First-principles data

HSE06 hybrid DFT gives ZnIn2GeP4 (I-42m) a density of 4.467 g/cc, a mean nearest-neighbour distance of 2.403 Å, a lattice parameter a of 5.683 Å, a lattice parameter c of 11.31 Å and an average nearest-neighbor distance around P (CN = 4) of 2.460 Å.
HSE12s gives ZrSnPt2S2Se6 (Pm) (2 + 2 superlattice) a computed E_gap of 1.00 eV.
MS-B86bl predicts that Ca2Mg2TaNbN6 (C2) (1 + 1 superlattice) has a computed E_gap of 1.55 eV.
HSE06 hybrid DFT gives SnO2 (tin dioxide) (P42/nmc) a density of 7.335 g/cc, a mean nearest-neighbour distance of 2.010 Å, a lattice parameter a of 3.540 Å, a lattice parameter c of 5.446 Å and an average nearest-neighbor distance around Sn (CN = 4) of 2.010 Å. Measurements on SnO2 (P42/mnm) find a density of 7 g/cm³ (288 to 298 K).